{"compound": "ZrMnSn2", "space_group": "Pmm2", "system": "ISPIN = 1", "method": "DFT-PBEsol", "volume per atom [Å³/atom]": 19.1}